Ti2CN (I41/amd), O migration by the interstitial mechanism, at rest O takes a site of N and pushes that atom out, at the highest saddle for diffusion in three dimensions, O next to 2 C and 4 Ti and 1 N; r²SCAN; vibrational quantum of O for the lower of two modes orthogonal to the reaction coordinate (rigid host): 82 meV; energy ħω of the higher of the two O modes transverse to the diffusion path (frozen lattice): 83 meV